DFT results

gas-phase reaction HfCp2Cl2 + SiH3NHSiH3 → Hf(N(SiH3)2)Cp2Cl + HCl, second reactant: a molecular model of an imide bridge; surface modeled: silicon nitride
functional: ωB97X-D3(BJ)
Δ‡S at 298 K and 1 bar (singlet PES, referenced to separated reactants): -214.1 J/(mol K)
ZPE(TS) − ΣZPE(isolated reactants) for the singlet path: -4.8 kJ/mol

aqueous cleavage of the Ge-H bond of GeH(GeH3)2-H (a cluster model of germanium) by OH⁻ with N(CH3)4⁺, with 3 additional explicit waters, etchant as a preformed complex at 1 M, direct adduct-free alternative to the lowest pathway located
functional: ωB97M-V/C-PCM//B3LYP-D4
remark: this method missed its lab check; ωB97M-V's barriers for Ge and SiGe are far above those from measured etch rates
Δ‡G at 25 °C (greatest increase from the reactants or any preceding local minimum): 128.4 kJ/mol

Y-substituted Al₀.₆₇Sc₀.₃₃N in the zinc blende structure, with an Y cation site fraction of 2.08%, zero pressure, one Al₃₁Sc₁₆YN₄₈ SQS
functional: PBEsol
remark: not checked against measurements
energy referenced to the wurtzite polymorph: 107.9 meV per formula unit

reaction Ru(CH3C(CH2)CC(CH2)CH3)(EtCp)* → Ru(EtCp)* + CH3C(CH2)CC(CH2)CH3* on Ru(10-11)
functional: r2SCAN+rVV10//rev-vdW-DF2
remark: this method puts whole depositions too far uphill
Δ_rE for separately adsorbed species: -0.77 eV

clean W(110), reaction MoCl5 → MoCl4* + Cl* at a full inhibitor layer of pyrrole (bound by pyrrole → C4H4N* + ½ H2; 4.7 per nm²), cell footprint 1.48 nm²
functional: rev-vdW-DF2//r2SCAN+rVV10
remark: not checked against measurements; from a constrained structure, not a true saddle; the adsorbed precursor is ionized, so this holds only at about one per cell; the top may be a constrained point on the way into the layer
activation barrier relative to the adsorbed state: 1.59 eV

sinoite (Si₂N₂O), vacancy on the O sublattice (V_O), charge -1, spin 1/2, about C1 symmetry, nucleus: Si with 3 N at 1.79 to 1.84 Å and 1 Si at 2.38 Å, with the most spin
functional: HSE06
remark: the isotropic part lacks core polarization
Fermi-contact hyperfine coupling a for silicon-29: 14.9 MHz
silicon-29 dipolar hyperfine coupling constant (A∥ − A_iso)/2: -19.6 MHz

CF₂CHO⁻ formation by electron attachment to gas-phase CF₃CHO with loss of a neutral fluorine atom, parent molecule: trifluoroacetaldehyde
functional: r2SCAN-D4//ωB97X-D3(BJ)
remark: not checked against measurements
thermochemical threshold at 0 K: 3.06 eV

amorphous HfO2 on amorphous InGa3Zn2O8, In atom (bonded to 4 O at 2.06 to 2.49 Å and 1 N at 2.17 Å; bonded to the added N; 6.0 Å into the amorphous InGa3Zn2O8 from the interface) at an O vacancy with added N (charge 0; spin moment 1 μB; 6.4 Å into the amorphous InGa3Zn2O8 from the interface) in a stack
functional: HSE06
remark: one small model of the interface
IAO partial charge on In in the ground state: 1.19 e

antipolar Pbca polymorph of Hf₀.₅Zr₀.₅O₂ co-substituted with lanthanum (3.12% of metal sites) and scandium (3.12% of metal sites) and compensated by oxygen vacancies (1.56% of oxygen sites), zero pressure, one Hf₁₅Zr₁₅LaScO₆₃ SQS
functional: LDA
remark: not checked against measurements
energy referenced to the polar Pca21 structure: -14.1 meV per formula unit

amorphous SiO₂ with 4.1 OH per 100 Å² of surface, reaction O-H* + Si2H6 → O-SiH2(SiH3)* + H2, 1.45 nm² surface unit cell, gas-phase pressure of 10 Pa
functional: transition-state theory on optB88-vdW//r2SCAN+rVV10
remark: not checked against measurements; one patch of a glass that a learned potential made; the slab has a lower form
log10[k_des(product) (s⁻¹)] at 250 °C: 12.4

the gas-phase dissociation Mo(MeCp)(CO)2(NO)⁺ → Mo(CO)2(NO) + MeCp⁺
functional: ωB97M-V//ωB97X-D3(BJ)
remark: not checked against measurements; the double hybrid and the other functionals disagree; a ground state's spin is unsure
ΔE_diss(0 K): 5.81 eV

aqueous conversion of [In(C2H7NO)(OH)(H2O)3]²⁺ (distorted octahedral, singlet, ligand bound by 1 alcohol OH and 1 amine N, protonated at coordinated alcohol O) to [In(C2H8NO)(OH)2(H2O)3]²⁺ (octahedral, singlet, ligand bound by 1 alcohol OH, protonated at amine N and coordinated alcohol O), balanced by liquid water; ligand, in any protonation state: ethanolamine
functional: ωB97M-V/SMD//B3LYP-D4 with no outer waters
remark: not checked against measurements
ΔG° at 25 °C: 12.7 kJ/mol